At the DD-RSH-CAM level, zirconium replacing aluminum (Zr_Al) in Al7BN8 (Cm) (ordered compound, not a random alloy, Wyckoff site 4b, 4 × N at d_avg = 1.90 Å) shows a dNN(Zr–N) at q = +1 of 1.99 Å, a Zr displacement from the ideal lattice site, charge state +1 of 0.10 Å, a dNN(Zr–N) at q = 0 of 2.05 Å, a Zr displacement from the ideal lattice site, charge state 0 of 0.13 Å, a dNN(Zr–N) at q = -1 of 2.07 Å and a Zr displacement from the ideal lattice site, charge state -1 of 0.16 Å.